r²SCAN+rVV10 predicts that the reaction SiH3Cl(g) → SiH2Cl* + H* (dissociative adsorption) at two neighbouring rebonded atoms at a step's foot (bare Si and bare Si) on clean, stepped (001) surface of silicon (2×1, SB steps, rebonded edge) (4.73 nm² surface cell) (remark: a structure isn't fully relaxed; the steps were kept buckled, though a level form with spins is lower in some methods) has a formed Si-Si bond length in the final state (FS) of 2.33 Å and a length of the newly formed H-Si bond in the product of 1.49 Å.